When a neutral missing germanium atom (site 2 of 2) in hexagonal ordered Ge0.75Si0.25C (space group P-6m2) (32-atom cell) is calculated with r²SCAN+rVV10, the net spin magnetic moment per cell is 4 μB and the largest local spin magnetic moment μ_spin is 0.520 μB.
When Cr substituting for Ti in corundum-type Ti2O3 (space group R-3c) (25% Cr) is calculated with HSE, the net spin magnetic moment per cell is 2 μB and the largest local spin magnetic moment μ_spin is 2.550 μB.
We ran r²SCAN on a neutral C interstitial in CoPtPdNi (space group I-4m2) (32-atom cell) (remark: doubtful) and found that its net spin magnetic moment per cell is 26.12 μB.
When a fluorine dopant on an oxygen site (4-fold site) in cubic Co4B6O13 (space group I-43m) (1 in 26) is calculated with r²SCAN+rVV10 (remark: not the ground state), the net spin magnetic moment per cell is 23 μB and the largest local spin magnetic moment μ_spin is 2.523 μB.
We ran r²SCAN+D3(BJ)-ATM on Se substituting for N (site 1 of 2) in α-SrCN2 (space group Pnma) (1 in 16) and found that its net spin magnetic moment per cell is 1 μB and its largest local spin magnetic moment μ_spin is 0.147 μB.
When a neutral missing oxygen atom (site 1 of 3) in huntite-type DyAl3B4O12 (40-atom cell) is calculated with GGA-PBEsol, the net spin magnetic moment per cell is 10 μB and the largest local spin magnetic moment μ_spin is 4.715 μB.
We ran rev-vdW-DF2 on an arsenic dopant on a sulfur site in trigonal Sn3S2Se4 (space group P-3m1) (1 in 8) (remark: doubtful: the moment doesn't fit the electron count, so bands are partly filled on this k-mesh) and found that its net spin magnetic moment per cell is 0.557 μB and its largest local spin magnetic moment μ_spin is 0.077 μB.
We ran GGA-PBEsol on a neutral missing oxygen atom in rhombohedral TiVO3 (space group R3c) (40-atom cell) and found that its net spin magnetic moment per cell is 0.000 μB and its largest local spin magnetic moment μ_spin is 1.433 μB.
We ran AM05 on Sn substituting for P in SrPS3 (space group P21/c) (25% Sn) and found that its net spin magnetic moment per cell is 0.997 μB and its largest local spin magnetic moment μ_spin is 0.189 μB.
We ran mBEEF on an iron dopant on an aluminum site in orthorhombic AgAlO2 (1 in 8) and found that its net spin magnetic moment per cell is 5 μB and its largest local spin magnetic moment μ_spin is 4.034 μB.
We ran r²SCAN on the neutral oxygen self-interstitial in tetragonal ZnMnAsO (space group P4/nmm) (32-atom cell) (remark: doubtful) and found that its net spin magnetic moment per cell is 1.225 μB.
We ran LDA on a neutral missing indium atom (site 3 of 7) in rhombohedral In7PAs4Sb2 (space group R3m) (42-atom cell) (remark: doubtful) and found that its net spin magnetic moment per cell is 0.000 μB and its largest local spin magnetic moment μ_spin is 0.000 μB.
When a cobalt dopant on a bismuth site in tetragonal zircon BiVO4 (space group I4_1/amd) (1 in 8) is calculated with vdW-DF2, the net spin magnetic moment per cell is 4 μB and the largest local spin magnetic moment μ_spin is 2.874 μB.
When a neutral Nb vacancy in Cu3NbS2Te2 (space group Cmm2) (32-atom cell) is calculated with r²SCAN (remark: doubtful: the moment doesn't fit the electron count, so bands are partly filled on this k-mesh), the net spin magnetic moment per cell is 1.148 μB and the largest local spin magnetic moment μ_spin is 0.164 μB.
When a lanthanum dopant on a tungsten site (site 2 of 2) in γ-WO3 (1 in 8) is calculated with GGA-PBEsol, the net spin magnetic moment per cell is 1 μB and the largest local spin magnetic moment μ_spin is 0.740 μB.
When an indium dopant on a manganese site in rhombohedral Tl2MnSnCl6 (space group R-3) (1 in 4) is calculated with r²SCAN+rVV10 (remark: not the ground state; doubtful: the moment doesn't fit the electron count, so bands are partly filled on this k-mesh), the net spin magnetic moment per cell is 15 μB and the largest local spin magnetic moment μ_spin is 4.500 μB.
When a neutral missing indium atom (site 6 of 6) in triclinic In2NAs (space group P1) (24-atom cell) is calculated with GGA-PBEsol (remark: doubtful: the moment doesn't fit the electron count, so bands are partly filled on this k-mesh), the net spin magnetic moment per cell is 1.798 μB and the largest local spin magnetic moment μ_spin is 0.423 μB.
We ran r²SCAN on a neutral missing strontium atom in a sheet of Sr2CaI6 (45-atom cell) and found that its net spin magnetic moment per cell is 2 μB and its largest local spin magnetic moment μ_spin is 0.419 μB.
We ran AM05 on a neutral missing copper atom (site 2 of 2) in triclinic MgCu2P2O8 (space group P1) (26-atom cell) and found that its net spin magnetic moment per cell is 1 μB and its largest local spin magnetic moment μ_spin is 0.559 μB.
We ran GGA-PBEsol on Ir substituting for Mg in orthorhombic MgSiN2 (space group Pna21) (1 in 8) and found that its net spin magnetic moment per cell is 1 μB and its largest local spin magnetic moment μ_spin is 0.439 μB.
When a selenium dopant on a tellurium site (site 3 of 4) in hexagonal Mo3VTe8 (space group P-6m2) (1 in 24) is calculated with optPBE-vdW, the net spin magnetic moment per cell is 2.935 μB and the largest local spin magnetic moment μ_spin is 1.013 μB.
When an indium dopant on a nickel site in monoclinic NiWO4 (1 in 4) is calculated with AK13 (remark: not the ground state), the net spin magnetic moment per cell is 5 μB and the largest local spin magnetic moment μ_spin is 1.577 μB.
When the neutral strontium self-interstitial in tetragonal SrCaTi2N4 (space group P4mm) (32-atom cell) is calculated with r²SCAN (remark: doubtful: the moment doesn't fit the electron count, so bands are partly filled on this k-mesh), the net spin magnetic moment per cell is 0.643 μB and the largest local spin magnetic moment μ_spin is 0.068 μB.
When a neutral missing lanthanum atom in orthorhombic LaSeCl (space group Pnma) (24-atom cell) is calculated with rSCAN, the net spin magnetic moment per cell is 1 μB and the largest local spin magnetic moment μ_spin is 0.172 μB.
We ran GGA-PBEsol on neutral manganese on the tellurium site (7-fold site) in hexagonal K6MnTe4 (space group P6_3mc) (44-atom cell) (remark: doubtful: the moment doesn't fit the electron count, so bands are partly filled on this k-mesh) and found that its net spin magnetic moment per cell is 23.5 μB and its largest local spin magnetic moment μ_spin is 4.266 μB.
When an aluminum dopant on a copper site (next to 6 Co and 6 Cu) in rhombohedral Co2AgCu2 (space group R3m) (1 in 14) is calculated with GGA-PBEsol (remark: doubtful), the net spin magnetic moment per cell is 21.04 μB.
When a phosphorus dopant on a sulfur site (site 2 of 2) in monoclinic SrCa5S6 (space group C2/m) (1 in 24) is calculated with r²SCAN, the net spin magnetic moment per cell is 1 μB.
We ran rMGGAC on a lead dopant on a bismuth site in rhombohedral SrBi2S4 (space group R-3m) (1 in 8) and found that its net spin magnetic moment per cell is 1 μB and its largest local spin magnetic moment μ_spin is 0.167 μB.
We ran GGA-PBEsol on a tin dopant on an aluminum site in tetragonal ZnAl2Se4 (space group I-42m) (1 in 10) and found that its net spin magnetic moment per cell is 0.939 μB and its largest local spin magnetic moment μ_spin is 0.162 μB.
We ran HSE on a neutral As vacancy (site 2 of 6) in Ga3Al2BAs6 (space group P3m1) (48-atom cell) and found that its net spin magnetic moment per cell is 1 μB and its largest local spin magnetic moment μ_spin is 0.055 μB.
We ran HSE12 on the neutral sodium self-interstitial in rhombohedral NaGdS2 (space group R-3m) (28-atom cell) and found that its net spin magnetic moment per cell is 50 μB and its largest local spin magnetic moment μ_spin is 6.931 μB.
When a chlorine dopant on an oxygen site in monoclinic NiC4N2H8O4 (space group C2/m) (1 in 8) is calculated with r²SCAN+rVV10, the net spin magnetic moment per cell is 5 μB and the largest local spin magnetic moment μ_spin is 1.674 μB.